First-principles data

| formula | space group | system | functional | remark | result |
|---|---|---|---|---|---|
| Sn3TeSe5 | R3 | - | r²SCAN+rVV10 | - | volume 27.5 Å³/atom |
| Ru2PtNi | Cmmm | (100) plane strained biaxially by +2.4% | HSE03 | - | calculated energy band gap 0.00 eV |
| Zr2Cu3 | P4/nmm | - | HSE12s | - | calculated energy band gap 0.00 eV |
| Zr3S2Se4 | P-3m1 | (0001) plane strained biaxially by -2% | GFN1-xTB (tight binding) | doubtful: it relaxed to a cell whose proportions differ from the given one's by over 8% | lowest q = 0 optical phonon frequency ν_opt (minus sign if imaginary) 18.05 cm⁻¹ |
| Sc4PdNi2Cu | R-3m | sheared by +4.5% between the [0001] and [1-100] axes | r²SCAN+SOC | - | calculated energy band gap 0.00 eV |
| Ir2PdGa3 | P4/mmm | sheared by +4.5% between the [100] and [001] axes | PBEsol | without LO-TO splitting | highest Γ-point phonon frequency 251 cm⁻¹ |
| Mg6Ag2Pd | P-3m1 | at the lattice parameters of Mg6Rh2Pd | r²SCAN+SOC | - | N(E) within ~0.2 eV of E_F 0.267 states/eV per atom |
| Al6P3AsSb2 | P3m1 | +0.5% [0001] uniaxial strain | HSE06 | - | calculated energy band gap 0.81 eV |
| TiNbAu | P4/nmm | under an applied pressure of 4 GPa | SevenNet-l3i5 (machine-learned potential) | - | lowest q = 0 optical phonon frequency ν_opt (minus sign if imaginary) 68.25 cm⁻¹ |
| WNi3Pd | Cm | - | PBEsol | - | N(E) within ~0.4 eV of E_F 0.941 states/eV per atom; VRH shear modulus G 98.43 GPa; isotropic Young's modulus in the Voigt–Reuss–Hill (VRH) scheme 261.7 GPa; maximum phonon frequency at Γ (simulation cell) 261.0 cm⁻¹; mixing energy relative to WPd4 and WNi4 in the I4/m structure 37.27 meV per atom; VRH Poisson's ratio 0.329 |
| Ba5Bi2OTe | P4/mmm | - | PBEsol | - | harmonic mean of the directional hole effective masses 0.155 m_e; VRH shear modulus G 18.87 GPa; isotropic Young's modulus in the Voigt–Reuss–Hill (VRH) scheme 47.77 GPa; elastic stiffness constant C11 66.31 GPa; elastic stiffness constant C12 20.82 GPa |
| SrAg2SiSSe3 | P1 | - | PBEsol | without LO-TO splitting | highest Γ-point phonon frequency 486 cm⁻¹ |
| In2Ga2S3Se | P3m1 | - | rVV10 | - | volume 25.7 Å³/atom |
| CuAu-ordered GaAlN2 | P-4m2 | at 2.5 GPa | LDA | - | calculated smallest valence-to-conduction band gap at the same k-point 2.916 eV |
| YPtP2 | I-4m2 | - | SevenNet-0 (machine-learned potential) | - | lowest q = 0 optical phonon frequency ν_opt (minus sign if imaginary) 65.48 cm⁻¹ |
| K2GeBr4 | C2/m | - | PBEsol | - | volume 31.0 Å³/atom |